r²SCAN+rVV10 run on a free-standing (112) film of 8 cation layers cut from tetragonal (P42/nmc) ZrO2, indexed on a 3.6 × 3.6 × 5.2 Å cell, bare (remark: not checked against measurements; it may have no barrier to the lower form; only metastable) finished: surface stress along the cell's 5.08 Å edge (positive if tensile) = -2.04 N/m, surface stress perpendicular to the cell's 5.08 Å edge (positive if tensile) = 4.41 N/m, magnitude of the shear surface stress along the cell's 5.08 Å edge = 0.06 N/m